DFT results

HSE06 run on diamond cubic Si (space group Fd-3m), In on Si's site next to Zn on Si's site, charge 0, spin 1/2, about Cs symmetry, nucleus: In with 3 Si at 2.52 to 2.54 Å and 1 Zn at 2.89 Å, part of the defect, 3.94 Å from the atom with the most spin (remark: the cell is far too small for this state; the isotropic part lacks core polarization) finished: isotropic ¹¹⁵In hyperfine coupling a = -68.9 MHz, axial ¹¹⁵In hyperfine coupling b (A∥ = a + 2b) = 18.7 MHz
r²SCAN-D4//ωB97X-D3(BJ) run on gas-phase dissociative electron attachment e⁻ + NiCpF → NiF⁻ + Cp (remark: not checked against measurements; a ground state's spin is unsure) finished: thermochemical threshold energy at 0 K = 2.27 eV